r2SCAN run on amorphous In-Zn-O with In:Zn = 5:1, In atom (bonded to 5 O; 2.83 Å from the defect) at interstitial H (charge +1; as a hydroxyl; nearest metals Zn at 2.4 Å, In at 2.6 Å, Zn at 2.7 Å, In at 2.7 Å and In at 2.8 Å) (remark: such values missed their lab check, which had only other elements; a learned potential made the glass) finished: quadrupole coupling C_Q of ¹¹⁵In = 299 MHz, field-gradient asymmetry η = 0.45
RPBE at r2SCAN's lattice run on cubic BAs (space group F-43m), interstitial H, charge +1, Cs symmetry, local vibrational mode: the highest of 3, an asymmetric B-H-As stretch (remark: rough, as the stretch pulls hard on its neighbours) finished: harmonic wavenumber (64-site cell, one k-point) = 2239 cm-1
LAK on r2SCAN geometries run on InAlP2 (P-4m2) with Be on 6.25% of the Al sites (6.8×10²⁰ cm⁻³), ordered alloy, periodic array of neutral dopants, at the undoped r2SCAN lattice, no spin-orbit coupling (remark: not checked against measurements) finished: Fermi level below the valence band edge (undoped host with as many holes in rigid bands) = 0.201 eV, density of states at the Fermi level (undoped host with as many holes in rigid bands) = 7e+21 per eV per cm³
LAK on r2SCAN geometries run on amorphous mixed oxide of indium, gallium and zinc in the atomic proportions 3:1:2, Zn atom (bonded to 5 O; 3.92 Å from the defect) at an O vacancy (charge +2; the missing O was bonded to 2 In and 1 Zn; nearest metals Zn at 2.2 Å, In at 2.6 Å, In at 2.6 Å, Zn at 2.9 Å and In at 3.1 Å) (remark: such values missed their lab check; a learned potential made the glass) finished: quadrupole coupling C_Q of ⁶⁷Zn = 16.7 MHz
HSE06 run on m-HfO2, hafnium-site titanium next to a vacant oxygen site, on the O site with 3 Hf neighbours at a mean 2.08 Å, net spin 1 μB at charge +1 and 2 μB at charge 0 (remark: such energies were too low in their lab check) finished: vertical emission energy if radiative (electron capture at charge +1) = 0.49 eV, vertical photoionization energy (electron release from charge 0) = 2.59 eV
RPBE//rev-vdW-DF2 run on IrCp(CO)2 adsorbed on Ir(211) precovered with 7.7 CO per nm², 1.82 nm² cell (remark: the same calculation in rev-vdW-DF2 missed its lab check on clean surfaces; an adsorbate's ring lies on the surface, and has nearly left its metal; an adsorbed state may be short-lived; a pose with a barely broken bond is lower; it may split as it lands) finished: change in adsorption energy from the clean surface (positive if weaker) = 3.35 eV
PBEsol on HSE06 geometries run on c-BN, nitrogen-site carbon next to an interstitial hydrogen atom, charge -1, spin 1/2, about Cs symmetry, nucleus: N with 4 B at 1.55 to 1.57 Å, 2.54 Å from the atom with the most spin (remark: this charge is never the stable one) finished: isotropic ¹⁴N hyperfine coupling a = 7.66 MHz, axial ¹⁴N hyperfine coupling b (A∥ = a + 2b) = 0.46 MHz, quadrupole coupling eQVzz/h of ¹⁴N = -0.12 MHz, net spin on the atom (in its Voronoi cell) = 0.014 electrons
r2SCAN run on low-density non-crystalline InGaZnO4 (mass density 5.53 g/cm³), O atom (bonded to 2 Ga and 2 Zn; 3.04 Å from the defect) at interstitial H (charge +1; as a hydroxyl; nearest metals Zn at 2.4 Å, Ga at 2.7 Å, Zn at 2.8 Å, Ga at 2.8 Å and Zn at 2.9 Å) (remark: such values missed their lab check; a learned potential made the glass) finished: quadrupole coupling C_Q of ¹⁷O = -4.12 MHz, field-gradient asymmetry η = 0.71
LAK on r2SCAN geometries run on amorphous In-Ga-Zn oxide (In:Ga:Zn = 10:1:1), O atom (bonded to 4 In; 3.33 Å from the defect) at interstitial H (charge +1; as a hydroxyl; nearest metals In at 2.7 Å, In at 2.7 Å, In at 2.9 Å, Zn at 3.1 Å and In at 3.1 Å) (remark: such values missed their lab check; a learned potential made the glass) finished: quadrupole coupling C_Q of ¹⁷O = -1.55 MHz
PBEsol ΔSCF on HSE06 geometries run on SiO2/Si3N4 stack, Si atom (bonded to 4 N at 1.69 to 1.94 Å; 2.7 Å from the defect's centre; 6.4 Å into the amorphous Si3N4 from the other interface) at an N vacancy (charge +1; 6.2 Å into the amorphous Si3N4 from the interface) in a stack (remark: atoms' shifts narrowly missed their lab check; one small model of the interface; the frozen core made Si's shifts 12% too large in test molecules) finished: core-level Si 2p binding-energy shift (relative to the same atom without the defect) = 0.77 eV, initial-state part of the Si 2p shift (relative to the same atom without the defect) = 0.80 eV, final-state (screening) part of the Si 2p shift (relative to the same atom without the defect) = -0.03 eV
r2SCAN run on Mo2C (space group Pbcn), La migration by the vacancy mechanism, on Mo's site, paired with a vacancy of Mo, axes a < c < b finished: Bader charge of La (in the lowest state) = 1.33 e, magnetic moment of La (in the lowest state) = 0 μB, relaxation volume (in the lowest state) = 4.0 Å³, shortest La-C distance (in the lowest state) = 2.66 Å, shortest La-Mo distance (in the lowest state) = 2.77 Å
r2SCAN run on amorphous mixed oxide of indium, gallium and zinc in the atomic proportions 2:1:3, O atom (bonded to 2 In and 2 Zn; 3.43 Å from the defect) at an O vacancy (charge 0; the missing O was bonded to 3 In and 1 Zn; nearest metals Zn at 1.9 Å, In at 1.9 Å, In at 2.1 Å, In at 2.3 Å and Ga at 3.3 Å) (remark: not checked against measurements; a learned potential made the glass; with the core hole its sign may differ) finished: initial-state O 1s binding-energy shift (relative to its element's mean in the defect-free film) = 0.06 eV, initial-state O 1s binding-energy shift (relative to the same atom without the defect) = -0.01 eV
harmonic transition-state theory on rev-vdW-DF2 run on Ta(CH3OH)(CH3O)4(NH2)* decomposition to Ta(CH3O)4(NH2)* and CH3OH* over the N-terminated (10-11) facet of epsilon-TaN (remark: this method missed its lab check on barriers) finished: log10 of the forward rate constant in s⁻¹ (200 °C) = 9.3, log10 of the forward rate constant in s⁻¹ (300 °C) = 9.7, log10 of the forward rate constant in s⁻¹ (400 °C) = 10.1
optB86b-vdW on r2SCAN geometries run on hexagonal VN (space group P-6m2), nickel impurity atoms dissolved, rich limits set by the pure elements or spontaneous vacancies, ignoring other compounds (remark: the same calculation in r2SCAN missed its lab check; this route is in doubt) finished: equilibrium activation energy of diffusion by N vacancies, from its most stable site (V-rich) = 4.32 eV, equilibrium activation energy of diffusion by N vacancies, from its most stable site (N-rich) = 12.52 eV
LAK on r2SCAN geometries run on amorphous In-Ga oxide (In:Ga = 1:2), In atom (bonded to 5 O; 3.07 Å from the defect) at interstitial H (charge -1; as a hydroxyl; nearest metals In at 2.5 Å, In at 2.5 Å, In at 2.5 Å, Ga at 2.9 Å and Ga at 3.1 Å) (remark: such values missed their lab check, which had only other elements; a learned potential made the glass; metals trap two of the electrons, and in HSE06 such forms are almost never as stable as charge +1; includes a lasting rearrangement of the glass) finished: quadrupole coupling C_Q of ¹¹⁵In = -250 MHz
harmonic transition-state theory on rev-vdW-DF2 run on elementary step Nb(CH3)3Cl2* → Nb(CH2)(CH3)2Cl2* + H* on the Si termination of NbSi2(10-12) at 5.2 nm⁻² I precoverage, 1.53 nm² cell (remark: this method missed its lab check on clean surfaces' barriers; may be too fast, as any rise to the separated fragments isn't counted) finished: log10 of the forward rate constant in s⁻¹ (200 °C) = -1.2, log10 of the forward rate constant in s⁻¹ (300 °C) = 1.0, log10 of the forward rate constant in s⁻¹ (400 °C) = 2.5, log10 of the reaction probability per collision from the gas (300 °C, if the layer doesn't block it) = -10.4